First-principles data

We ran LDA on the 8-formula-unit perovskite SrZrO3 cell containing 2 Er in place of Zr and 1 vacant O site (lowest-energy ordering sampled, stress-free Pm structure, pseudocubic axes labeled so that a ≤ b ≤ c) (remark: not checked against measurements; includes local shifts around the defects) and found that its mean polar displacement Δ_Zr along a is 0.000 Å, its mean polar displacement Δ_Zr along b is 0.026 Å and its average polar displacement of Zr along c is 0.027 Å. When the 8-formula-unit perovskite SrZrO3 cell containing 1 Zn in place of Zr and 1 vacant O site (minimum-energy configuration among those sampled, fully optimized, P1 symmetry, a ≤ b ≤ c in pseudocubic notation) is calculated with LDA (remark: not checked against measurements; includes local shifts around the defects), the mean polar displacement Δ_Zr along a is 0.038 Å, the mean polar displacement Δ_Zr along b is 0.014 Å, the average polar displacement of Zr along c is 0.006 Å and the ionic polarization P_ion (nominal charges) is 4.8 μC/cm2. We ran PBEsol on perovskite BaZrO3 with 1 Bi for Ba and 1 Li for Ba in 8 formula units (lowest arrangement found, stress-free, space group P4mm, pseudocubic axes a ≤ b ≤ c) (remark: not checked against measurements; includes local shifts around the defects) and found that its mean polar displacement Δ_Zr along a is 0.000 Å, its mean polar displacement Δ_Zr along b is 0.000 Å and its average polar displacement of Zr along c is 0.106 Å.